Calculated properties

[MACE-MPA-0 (machine-learned potential)] Au3In5Sn3Sb [Amm2], -0.75% biaxial strain in the (001) plane: V/N = 27 Å³/atom
[PBE] Hf2Fe3Si [P6_3/mmc]: total magnetic moment per atom = 0.7 Bohr magnetons per atom
[PET-OMat-S (machine-learned potential)] NaLiTa2O6 [Fm-3m], at a pressure of 2.5 GPa: compression modulus = 206 GPa
[PBE] Al4P3Sb [R3m], -1% uniaxial strain along [0001]: V/N = 23 Å³/atom
[MS2] LaAu [Cmcm], under biaxial strain of -1% in the (001) plane: density of states N(E) averaged over approximately E_F ± 0.2 eV = 0.705 states/eV per atom, mean carrier speed at the Fermi energy = 4.453 10⁵ m/s
[GFN1-xTB (tight binding)] alpha-Ti [P63/mmc], +0.8% biaxial strain in the (0001) plane: strain-induced change in total energy = 2.564 meV atom⁻¹, avg. in-plane stress (+ = tension) = 2.015 GPa
[PBE] Lu3NbO7 [Cmmm] (remark: doubtful): CBM effective mass = 0.91 m_e
[GFN1-xTB (tight binding)] Ga3AlSbPAs2 [Pm]: V/N = 24 Å³/atom
[PBEsol] Sc6GaN7 [Immm], -0.5% biaxial strain in the (001) plane: d_max from Ga to its first coordination shell = 2.222 Å, out-of-plane strain ε_⊥ for the (001) orientation = 0.247 %
[PW91] LaZnPO [P4/nmm], under biaxial strain of +1% in the (100) plane: CBM effective mass = 0.25 m_e
[PBE+D3(BJ)] WMo2VSeO7 [Cm]: V/N = 13 Å³/atom
[PET-OMAD-S (machine-learned potential)] CaCu5-type SrCu5, (0001)-plane biaxial strain: -3%, cell clamped out of plane: strain-induced change in total energy = 17.70 meV atom⁻¹, avg. in-plane stress (+ = tension) = -6.671 GPa
[PBEsol] In2GaAlN4 [Pm], uniaxial strain ε = +1% along [001]: V/N = 13 Å³/atom
[SCAN] SnGeSiO6 [P2]: calculated lowest direct band-gap energy E_dir = 3.445 eV
[PBE+D3(BJ)] LiIn2 [P-3m1] (remark: doubtful: the k-mesh, or the interpolation on it, may be too coarse): density of states N(E) averaged over approximately E_F ± 0.2 eV = 0.296 states/eV per atom, mean carrier speed at the Fermi energy = 9.690 10⁵ m/s
[PBE] LaSO [Cmce], under uniaxial strain of +1.5% in the [100] direction, other dimensions fixed (remark: doubtful): hole effective mass m_h* harmonically averaged over directions = 0.862 m_e